First-principles data

r2SCAN run on (100)-oriented t-ZrO2 surface, 3.6 Å film finished: ionization potential (IP) = 6.56 eV